Simulation summary

r²SCAN+rVV10 gives an (010)-oriented 180° domain boundary in polar orthorhombic ZrO$_2$, space group Pca2_1 (with the tetragonal pattern kept and the polar layers shifted by half a cell, strained across the polar axis by 0% along a and +3% along b) a l$_{av}$(Zr), domain interior of 2.175 angstrom, an average length of the bonds formed by Zr at the domain boundary of 2.209 angstrom and a d$_{mean}$(Zr) at the domain-wall-motion transition state of 2.254 angstrom.